## (101) surface of α-cristobalite SiO2 with 4.9 Q³ silanols/nm², band of the Si-O stretch of OH bonded to Si (mixed with the bend of OH bonded to Si; motion of the slab's own bonds; the higher in wavenumber of 2 such; 2 modes per cell) at the reacting site after the step Hf-O-H* + SiMe3(NMe2) → Hf-O-SiMe3* + HNMe2 (earlier: HfCl4 binds at O-H and loses Cl as HCl, then H2O replaces the grafted group's Cl with OH, releasing HCl (three times)), computational cell 1.6 nm² in area
rev-vdW-DF2 results
remark: not checked against measurements; another conformer than in r2SCAN+rVV10; the product may have lower forms
IR band intensity per simulation cell (electric field along the surface normal): 140 km/mol